When a defect pair of gallium on the arsenic site and an arsenic vacancy defect (Ga_As–Vac_As) in zincblende gallium arsenide (charge +1, atom: Ga with 3 Ga at 2.42 to 2.48 Å, part of the defect) is calculated with r²SCAN ΔSCF (remark: such values missed their lab check, which had only other elements; one k-point can split like atoms by about 0.3 eV), the initial-state Ga 2p binding-energy shift with respect to the pristine crystal is -0.20 eV.